We ran a mean-field microkinetic model on rev-vdW-DF2 (worse than guessing on published processes) on the Sc(Me-amd)3/Al(CH<sub>3</sub>)<sub>2</sub>Cl/H<sub>2</sub> thermal ALD sequence for Al<sub>3</sub>Sc on the Al/Sc-terminated Al<sub>3</sub>Sc(111) surface (doses: 10 Pa for 2 s then 100 Pa for 10 s then 100 Pa for 10 s, with 5 s purges, Me-amd: N,N'-dimethylacetamidinate) (remark: this model missed its lab check; the precursor already loosens a ligand as it lands; the model has no sink for the precursor's carbon, so any that stays limits growth; saturation is unsure, as dense layers rebuild the surface; no growth of Al3Sc, with solid AlN favoured; that may be false, as this functional puts deposition too far uphill) and found that its net growth per cycle (GPC) of Al at 200 °C is 0.00 atoms/nm². When Pt on Ta's site in Ta2N [P-31m] is calculated with r²SCAN, the Bader charge on Pt is -0.99 e, the magnetic moment on the Pt atom is 0 μ_B, the V<sub>rel</sub> is 2.4 Å^3, the minimum Pt-N distance is 2.34 Å and the minimum Pt-Ta distance is 2.62 Å. When an O atom (bonded to 1 In and 3 Zn; to 2 In and 2 Zn without the defect; 2.72 Å from the defect) at an O vacancy holding two H (charge +2; as one H on metal and a hydroxyl; the missing O was bonded to 1 In and 2 Zn; nearest metals Zn at 1.7 Å, In at 2.1 Å, Zn at 2.5 Å, In at 3.4 Å and In at 3.5 Å) in indium zinc oxide (amorphous, 2 In per 1 Zn) is calculated with HSE06 on r²SCAN geometries (remark: such values missed their lab check; a learned potential made the glass), the ¹⁷O quadrupole coupling constant (C_Q) is -2.03 MHz. When an O atom (bonded to 4 In at 2.16 to 2.29 Å) in amorphous In-Zn oxide (In:Zn = 5:1) (defect-free, quenched sample 6) is calculated with HSE06 on r²SCAN geometries (remark: such values missed their lab check; a learned potential made the glass; the sign means little, as η is near 1), the ¹⁷O quadrupole coupling constant (C_Q) is 3.40 MHz. When the (Mg<sub>Zr</sub> + N<sub>O</sub>) complex in m-ZrO<sub>2</sub> (ground-state structure at each charge state q) is calculated with DD-r²SCAN (remark: the supercell may bias an open shell's anisotropy; not checked against measurements), the minimum principal component of the elastic dipole tensor, charge state +2, Fermi level at the valence band maximum (positive for expansion) is 1.4 eV, the P<sub>2</sub> (principal elastic dipole components ordered P<sub>1</sub> ≤ P<sub>2</sub> ≤ P<sub>3</sub>, positive = expansive), q = +2, E<sub>F</sub> = E<sub>VBM</sub> is 7.2 eV and the largest principal value of the elastic dipole tensor in charge state +2 with the Fermi level at the VBM (positive for lattice expansion) is 9.5 eV. When a Zn atom (neighbours O at 1.89, 1.96, 1.98 and 2.05 Å; nearest metal Ga at 2.98 Å; 2.34 Å from the defect) at interstitial H (charge +1; as a hydroxyl; nearest metals Zn at 2.3 Å, Ga at 2.4 Å, Zn at 2.5 Å, Ga at 2.7 Å and Ga at 3.2 Å) in gallium zinc oxide (amorphous, 2 Ga per 1 Zn) is calculated with r²SCAN (remark: not checked against measurements; a learned potential made the glass; includes a lasting rearrangement of the glass; without the cell's charged background, about 0.2 eV higher per unit of positive charge; with the core hole its sign may differ), the initial-state Zn 1s core-level binding energy shift relative to the Zn average in the defect-free film is 0.13 eV and the defect-induced initial-state shift in the Zn 1s binding energy of the same atom is -0.29 eV. When Pt_1 on clean InAs(110) is calculated with r²SCAN+rVV10 (remark: this method missed its lab check on barriers; the adatom is metastable, as it's lower once it enters or rearranges the surface; it may sink or react before it hops; probably depends on the cell's size), the minimum activation energy for surface diffusion by hopping is 0.395 eV. We ran r²SCAN on N diffusion along the coincidence interface of Ir(111) with Al-terminated α-Al2O3(0001) (matched at 3:1 surface cells, rotated by 30°, Al2O3 strained by -1.1% and -1.1%) (remark: this method missed its lab check; an idealized interface; the cell's two interfaces act on each other across the thin layer) and found that its energy of substitutional N relative to the lowest-energy N configuration there is 0.89 eV and its interstitial nitrogen energy relative to the most stable nitrogen state there is 0.00 eV. When a Zn atom (bonded to 5 O at 1.94 to 2.41 Å) in amorphous In-Ga-Zn oxide (In:Ga:Zn = 4:1:1) (defect-free, quenched sample 5) is calculated with r²SCAN (remark: such values missed their lab check; a learned potential made the glass), the ⁶⁷Zn quadrupole coupling C_Q (eQV_zz/h) is -13.6 MHz and the quadrupolar asymmetry is 0.87. We ran a mean-field microkinetic model on rev-vdW-DF2 (worse than guessing on published processes) on the Ti5Si3 film grown by thermal ALD from sequential TiI4 and SiH3CH3 exposures, in that order, on Si/Ti-terminated Ti5Si3(0001) (doses: 10 Pa for 2 s then 100 Pa for 10 s, with 5 s purges) (remark: this model missed its lab check; saturation is unsure, as dense layers rebuild the surface; no growth of Ti5Si3, with solid SiC favoured; that may be false, as this functional puts deposition too far uphill) and found that its net growth per cycle (GPC) of Si at 300 °C is 0.00 atoms/nm², its net growth per cycle (GPC) of Ti at 300 °C is 0.00 atoms/nm², its net growth per cycle (GPC) of Si at 400 °C is 0.00 atoms/nm² and its net growth per cycle (GPC) of Ti at 400 °C is 0.00 atoms/nm². We ran RPBE ΔSCF on r²SCAN+rVV10 geometries on a surface W atom (bonded to H and 10 W, and to C of the adsorbate; level with the adsorbate-free surface's top heavy atom) beside intact adsorbed Pt(MeCp)Me3 on clean W(110) (coverage = 0.88/nm2) (remark: its lab check passed, but had no case like this; partly dissociated, with a bond stretched by over 18%; at best metastable, as a reacted form is lower) and found that its W 4f7/2 binding energy (referenced to the Fermi level, calibrated to one measured line) is 31.18 eV and its W 4f7/2 chemical shift referenced to the substrate's own W 4f7/2 line is -0.21 eV. We ran r²SCAN with HSE06 band edges + a polaron self-interaction correction on the Hf<sub>Al</sub> defect in InAlP<sub>2</sub> [P-4m2] (remark: such peaks were too low in GaN; this method missed its lab check on levels) and found that its luminescence peak if a centre of charge 0 captures a hole radiatively is 1.53 eV. When SiCl<sub>4</sub> on the Ni-terminated (100) surface of δ-Ni<sub>2</sub>Si (axes b < a < c) bearing 2.9 PF<sub>3</sub> species per nm² (cell cross-section 1.05 nm^2) is calculated with rev-vdW-DF2, the minimum adsorbate–surface Cl–Ni distance is 2.30 Å and the r<sub>max</sub>(Cl–Si), adsorbate-internal bonds is 2.09 Å. We ran PBEsol ΔSCF on r²SCAN+rVV10 geometries on a surface Si atom (bonded to 2 Si and 4 Ti, and to Si of the adsorbate; 0.1 Å below the adsorbate-free surface's top heavy atom; one of 2 alike) beside reacted SiCl2 (split into Si (on Si and Ti) and 2 × Cl (on Ti)) on bare TiSi<sub>2</sub> (001) substrate (C54 phase) (coverage = 0.64/nm2) (remark: its lab check passed, but had no case like this; the thin slab distorts; the surface is metastable, as it has a lower form; other products may be lower) and found that its Si 2p3/2 binding energy (referenced to the Fermi level, calibrated to one measured line) is 99.24 eV and its Si 2p3/2 chemical shift referenced to the substrate's own Si 2p3/2 line is 0.08 eV. When the band of the Al-Mo stretch of Mo bonded to four Al and four Cl (mixed with the motion of the slab's own bonds; Al-Cl stretch of Cl bonded to Al and Mo; one mode per cell) at the reacting site after the step MoCl5 → MoCl4* + Cl* on clean Al(111) (supercell cross-section 1.1 nm²) is calculated with GGA-PBEsol (remark: such values missed their lab check in r2SCAN+rVV10; the product may have lower forms), the harmonic vibrational wavenumber ν̃ is 342 cm⁻¹. When the (Si<sub>C</sub> + Si<sub>C</sub>) complex in 4H-SiC [P6<sub>3</sub>mc] (4H polytype, charge +1, spin 1/2, on the hexagonal site of C and the hexagonal site of C, about Cs symmetry, nucleus: Si with 4 C at 1.85 to 1.90 Å, 3.72 Å from the atom with the most spin, mean of 2 alike) is calculated with DD-PBE0 on HSE06 geometries (remark: the isotropic part lacks core polarization), the isotropic part of the ²⁹Si hyperfine tensor is -5.22 MHz and the silicon-29 dipolar hyperfine coupling constant (A∥ − A<sub>iso</sub>)/2 is -1.00 MHz. When the cleavage of the Si–O bond by H<sub>3</sub>PO<sub>4</sub> in water for the Si(OSiH<sub>3</sub>)F<sub>2</sub>-OSiH<sub>3</sub> cluster model of SiO<sub>2</sub> (4 extra explicit H2O, [etchant] = 1 M, associative pathway) is calculated with ωB97M-V/SMD//B3LYP-D4 (remark: this method missed its lab check), the complexation free energy at 25 °C (reactant complex minus separated reactants) is 29.1 kJ/mol, the first transition-state free energy referenced to the reactants at infinite separation (silicon–oxygen bond formation, 25 °C) is 48.2 kJ/mol, the G<sub>rel</sub> of the 1st intermediate (adduct, T = 25 °C, referenced to separated reactants) is 30.0 kJ/mol, the ΔG(separated reactants → adduct Int2) at 25 °C is 48.3 kJ/mol, the free energy at 25 °C of the third activated complex (cleavage of the Si-O bond) with the separated reactants taken as zero is 55.5 kJ/mol and the Gibbs free energy of the product complex relative to the separated reactants at 25 °C is 45.8 kJ/mol. When a V_S–2F complex near the a-HfO<sub>2</sub>/monolayer WS<sub>2</sub> interface (z = 1.5 Å into the WS<sub>2</sub> monolayer, with z = 0 at interface 1) is calculated with r²SCAN+rVV10 (remark: one site in one model; includes a wider rearrangement of the stack; not checked against measurements), the binding energy (positive if bound) relative to 2 separate atoms of interstitial F 0.9 Å into the amorphous HfO2 (Fermi level at the VBM of monolayer WS2) is 0.65 eV, the binding energy (positive if bound) relative to 2 separate atoms of interstitial F 0.9 Å into the amorphous HfO2 (Fermi level at mid-gap of monolayer WS2) is -1.06 eV and the binding energy (positive if bound) relative to 2 separate atoms of interstitial F 0.9 Å into the amorphous HfO2 (Fermi level at the CBM of monolayer WS2) is -2.67 eV. We ran PBEsol on HSE06 geometries on the (In<sub>Hf</sub> + H<sub>i</sub>) complex in monoclinic HfO<sub>2</sub> (charge -1, spin 1/2, about C1 symmetry, nucleus: Hf with 7 O at 2.05 to 2.23 Å, 3.35 Å from the atom with the most spin) (remark: this charge is never the stable one) and found that its net spin within the atom's Voronoi cell is 0.040 electrons. When C grain-boundary diffusion in the (11-22)[1-100] symmetric tilt GB of HCP Ru is calculated with RPBE (remark: the same calculation in r2SCAN missed its lab check), the energy of substitutional C relative to the lowest-energy C configuration there is 2.01 eV and the interstitial carbon energy relative to the most stable carbon state there is 0.00 eV. When the aqueous cleavage of the Si-Si bond of Si(NH2)3-SiH3 (a cluster model of silicon-rich nitride) by F⁻ (3 further explicit waters, etchant at 1 mol/L, associative path) is calculated with r²SCAN-D4/SMD//B3LYP-D4 (remark: this method missed its lab check), the complexation free energy at 25 °C (reactant complex minus separated reactants) is 25.1 kJ/mol, the first transition-state free energy referenced to the reactants at infinite separation (silicon–fluorine bond formation, 25 °C) is 54.3 kJ/mol, the G<sub>rel</sub> of the 1st intermediate (adduct, T = 25 °C, referenced to separated reactants) is 37.7 kJ/mol, the ΔG(TS2, Si–Si cleavage) vs. separated reactants at 25 °C is 55.8 kJ/mol, the G<sub>rel</sub> of intermediate 2 after bond scission and attachment of a new group to the center (25 °C, reference: separated reactants) is 28.0 kJ/mol and the free energy of the H-transfer transition state TS3 relative to the isolated reactants at 25 °C is 39.3 kJ/mol. When the reaction SiH<sub>3</sub>CH<sub>3</sub>* → CH<sub>3</sub>* + SiH<sub>3</sub>* on Si-terminated tetragonal WSi<sub>2</sub>(112) precovered with 14.5 Si per nm² (cell cross-section 1.24 nm^2) is calculated with harmonic transition-state theory on RPBE//rev-vdW-DF2 (remark: the surface itself rearranges; the layer rearranges into a lower form than its reference; an adsorbed state may be short-lived; the search may have missed a lower arrangement of the layer), the log10 of the forward rate constant in s⁻¹ at 200 °C is -8.4, the log10 of the forward rate constant in s⁻¹ at 300 °C is -4.9 and the log10 of the forward rate constant in s⁻¹ at 400 °C is -2.4. When an ordered monolayer of the alcohol C4H10O (R-OH → RO* + H*, R = butyl, H* on a surface anion) on bare MgO(100) (4.55 molecules per nm², 2 per cell) is calculated with BEEF-vdW on rev-vdW-DF2 geometries (remark: not checked against measurements; protons moved, so the layer isn't quite the equation's product), the per-molecule reaction energy ΔE<sub>r</sub> (from the uncoated surface and gaseous reactant, ΔE<sub>r</sub> < 0 favorable) is -0.79 eV. We ran r²SCAN molecular dynamics on a recoiling Se atom in WSe2 (2H polytype, bonded to 3 W, 150-atom cell at 0 K, at r2SCAN+rVV10's lattice, kicked along [-1 0.24 0.76 0.03], 38° from pointing at a bonded neighbour, on a line that passes 1.0 Å from the Se atom 3.1 Å ahead) (remark: not checked against measurements) and found that its displacement threshold energy E<sub>d</sub> for creating a stable defect of any kind is 26.0 eV and its displacement threshold T<sub>d</sub> for generating any Frenkel pair is 26.0 eV. When an O atom (bonded to H, and to Ti of the surface) of intact adsorbed OH on TiN(111), with a full layer of NH in the places of the next N (coverage 1.08 per nm²) is calculated with RPBE ΔSCF on r²SCAN+rVV10 geometries (remark: not checked against measurements; an idealized termination; a bond of the surface opens), the work-function-corrected O 1s binding energy shift vs. O with 2 bonded H neighbours in H<sub>2</sub>O vapour (Φ of the adsorbate-free surface added) is -5.31 eV. When the reaction HI* + F* → HF* + I* on Rh(111) precovered with 11.9 F per nm² (cell cross-section 1.01 nm^2) is calculated with optB88-vdW//rev-vdW-DF2 (remark: the same calculation in rev-vdW-DF2 missed its lab check on clean surfaces' barriers; an adsorbed state may be short-lived; the path may rise further; only an estimate, as no saddle converged; the top lies below the separated reactants or products), the ΔE‡ from the separately adsorbed reactants is -0.48 eV and the transition-state energy relative to the separately adsorbed products is 2.34 eV. We ran r²SCAN+rVV10 on one Sc atom on a free-standing octahedral (1T) HfSe<sub>2</sub> monolayer missing one Se atom from the upper face and a nearest Se atom from the lower face (as adsorbed) (remark: this method missed its lab check) and found that its absolute out-of-plane displacement from the sheet mid-plane is 2.11 Å. We ran HSE06 on r²SCAN geometries on an O atom (bonded to 2 In, 1 Ga and 1 Zn; 3.01 Å from the defect) at an O vacancy holding one H (charge -1; as H on metal; the missing O was bonded to 2 In and 1 Ga; nearest metals Ga at 1.7 Å, In at 1.8 Å, In at 2.2 Å, Ga at 3.1 Å and Ga at 3.4 Å) in In-Ga-Zn oxide (amorphous, 3:2:1 metal atomic ratio) (remark: such values missed their lab check; a learned potential made the glass; it may ionize in a larger cell; metals trap two of the electrons, and in HSE06 such forms are almost never as stable as charge +1) and found that its ¹⁷O quadrupole coupling constant (C_Q) is -2.72 MHz. When diffusion of the pair of substitutional P and a vacancy on Al sites along the coincidence interface of Al3Sc(111) with Ta-terminated WC-type TaN(0001) (1:4 coincidence cell, rotation angle 0°, TaN strained by -1.6% and -1.6%) is calculated with r²SCAN (remark: this method missed its lab check; an idealized interface), the barrier height for diffusive migration along [10-1] is 1.16 eV, the barrier height for diffusive migration along [-12-1] is 1.16 eV, the lowest activation energy for migration along the boundary minus that in the bulk is -0.13 eV and the migration barrier in the easiest direction minus the bulk's, plus the segregation energy is -0.30 eV. When Si–O bond scission in Si(OH)<sub>3</sub>-OSi(OSiH<sub>3</sub>)<sub>3</sub>, a molecular model of SiO<sub>2</sub>, via acidic hydrolysis with H<sub>3</sub>O⁺ in water (3 extra explicit H2O, [etchant] = 1 M, associative pathway) is calculated with r²SCAN-D4/SMD//B3LYP-D4 (remark: this method missed its lab check; the change with temperature is unreliable; probably too high, as the hydronium must stay beside the bond), the log10 of the per-bond transition state theory rate in s⁻¹ at 80 °C in 1 M etchant is -1.3 and the log10 of the per-bond transition state theory rate in s⁻¹ at 160 °C in 1 M etchant is -0.8. We ran HSE06 on the Ni<sub>Mo</sub> defect in 2H-MoSe<sub>2</sub> and found that its d<sub>min</sub>(Ni–Se), q = -2 is 2.29 Å and its off-center displacement of Ni (charge state -2) is 0.66 Å. We ran PBEsol on r²SCAN+rVV10 geometries on substitutional Fe on the Ti site at the 180° domain wall lying in the (110) plane of tetragonal PbTiO<sub>3</sub> (epitaxially strained to SrTiO<sub>3</sub> (a and b fixed), charge state q = -1, defect at fractional coordinates (0.5, 0.5, 0.5) of the non-polar parent cell, one defect per 91 Å² of wall) (remark: not checked against measurements) and found that its intrinsic domain-wall motion barrier (no defect) for the same wall area is 0.330 eV.